Simulation summary

According to r2SCAN+SOC, SrRuIrSi$_{2}$ (space group No. 119) has a density of states within about 0.2 eV of the Fermi level of 0.427 states/eV per atom. At the hybrid DFT (HSE06) level, the (001) face of In$_{4}$Bi (space group No. 12) (11.0 Å film) shows a density of states within about 0.2 eV of the Fermi level of 0.499 states/eV per atom. According to DFT-PBEsol, La$_{5}$Ga$_{4}$Al (space group No. 123) has a density of states within about 0.2 eV of the Fermi level of 0.602 states/eV per atom, a shear modulus (Hill average) of 30.50 GPa, a Young's modulus (Hill average) of 77.80 GPa, an elastic constant C11 of 80.76 GPa, an elastic constant C12 of 46.39 GPa and an elastic constant C13 of 46.65 GPa. At the HSEsol level, Y$_{3}$CBi (space group No. 194) shows a density of states within about 0.2 eV of the Fermi level of 0.853 states/eV per atom. At the DFT (LDA) level, silver indium telluride (AgInTe$_{2}$) (space group No. 156) shows a density of states within about 0.2 eV of the Fermi level of 0.191 states/eV per atom and a mean Fermi velocity of 2.880 10⁵ m/s. According to DFT (LDA), the (110) face of VMo$_{2}$ (space group No. 63) (12.0 Å film) has a density of states within about 0.2 eV of the Fermi level of 0.894 states/eV per atom. At the vdW-DF2 level, CoCu2Al2 (space group I4mm) shows a density of states within about 0.2 eV of the Fermi level of 0.424 states/eV per atom, a spin polarisation near the Fermi level of 11.49 % and a largest spin moment on one atom of 0.370 μB. According to r2SCAN+rVV10, the (100) surface of Ca6ZnAl (space group I4/mmm) (13.2 Å film) (remark: doubtful) has a density of states within about 0.2 eV of the Fermi level of 0.889 states/eV per atom. According to DFT (LDA), the (001) surface of TaV2N (space group C2/m) (8.4 Å film) has a density of states within about 0.2 eV of the Fermi level of 0.985 states/eV per atom, a spin polarisation near the Fermi level of -10.58 % and a largest spin moment on one atom of 0.719 μB. According to r2SCAN+D3(BJ), the (100) face of SrAuP (space group No. 109) (6.4 Å film) (remark: doubtful) has a density of states within about 0.2 eV of the Fermi level of 0.387 states/eV per atom. At the DFT (LDA) level, the (010) surface of Ba3Au3Ag2 (space group Cmcm) (11.6 Å film) shows a density of states within about 0.2 eV of the Fermi level of 0.435 states/eV per atom. According to DFT-PBEsol, the (100) face of MgLaZn$_{2}$In (space group No. 119) (6.6 Å film) (remark: doubtful) has a density of states within about 0.2 eV of the Fermi level of 0.866 states/eV per atom. At the DFT (r2SCAN) level, the (110) face of MgNb$_{2}$Rh$_{3}$ (space group No. 123) (8.3 Å film) shows a density of states within about 0.2 eV of the Fermi level of 0.786 states/eV per atom. At the optPBE-vdW level, the (001) face of Mn$_{2}$Pd$_{3}$Au$_{6}$ (space group No. 12) (9.8 Å film) shows a density of states within about 0.2 eV of the Fermi level of 0.416 states/eV per atom, a spin polarisation near the Fermi level of -21.01 % and a largest spin moment on one atom of 4.027 μB. At the r2SCAN+rVV10 level, the (110) face of Heusler MnPd$_{2}$Sn (4.5 Å film) shows a density of states within about 0.2 eV of the Fermi level of 0.543 states/eV per atom, a spin polarisation near the Fermi level of 1.51 % and a largest spin moment on one atom of 4.413 μB. At the HSEsol+SOC level, a thin film exposing the (001) face of Ba$_{3}$Pd$_{3}$Cu (about 15 Å thick (on the ordered crystal's own axes), with Rh for the outermost Pd) shows a density of states within about 0.2 eV of the Fermi level of 0.385 states/eV per atom. According to hybrid DFT (HSE06), MgAuZn$_{2}$ (space group No. 119) has a density of states within about 0.2 eV of the Fermi level of 0.207 states/eV per atom and a mean Fermi velocity of 12.39 10⁵ m/s. According to HISS, the (100) face of Rh$_{2}$PdSi$_{2}$ (space group No. 127) (13.8 Å film) has a density of states within about 0.2 eV of the Fermi level of 0.347 states/eV per atom. At the hybrid DFT (HSE06) level, Nb2AuC (space group R3m) shows a density of states within about 0.2 eV of the Fermi level of 0.568 states/eV per atom and a mean Fermi velocity of 4.762 10⁵ m/s. At the hybrid DFT (HSE06) level, the (101) surface of Mg4GaSn (space group P4/mmm) (3.8 Å film) shows a density of states within about 0.2 eV of the Fermi level of 0.492 states/eV per atom. According to DFT-PBEsol, the (010) surface of Zr3TaN2 (space group Cmcm) (11.0 Å film) has a density of states within about 0.2 eV of the Fermi level of 0.704 states/eV per atom. At the optB88-vdW level, the (100) face of Ru$_{2}$Rh$_{3}$Pt$_{4}$ (space group No. 12) (21.8 Å film) shows a density of states within about 0.2 eV of the Fermi level of 1.408 states/eV per atom. According to hybrid DFT (HSE06), the (100) face of Ti$_{4}$NiGe$_{3}$ (space group No. 140) (9.7 Å film) has a density of states within about 0.2 eV of the Fermi level of 0.390 states/eV per atom, a spin polarisation near the Fermi level of -14.96 % and a largest spin moment on one atom of 0.969 μB. According to DFT (r2SCAN), the (10-10) face of Ca$_{2}$Cu$_{3}$Zn (space group No. 194) (4.6 Å film) has a density of states within about 0.2 eV of the Fermi level of 0.565 states/eV per atom.